{"formula": "nickel dibromide (NiBr2)", "case": "nanosheet, two layers, parallel, Br over Ni", "xc": "PBE+D3(BJ)", "lattice parameter along the a axis [Å]": 3.639, "average distance from each atom to its closest neighbor [Å]": 2.530, "distance between the outermost atomic planes [Å]": 8.900, "centre-to-centre interlayer spacing [Å]": 6.075}
{"formula": "HgPbO3", "sg": "R-3c", "xc": "PBEsol", "lattice parameter along the a axis [Å]": 5.809, "c lattice constant [Å]": 14.49, "density [g/cc]": 10.72, "average distance from each atom to its closest neighbor [Å]": 2.187, "average distance between Pb and its 6 nearest neighbours [Å]": 2.187}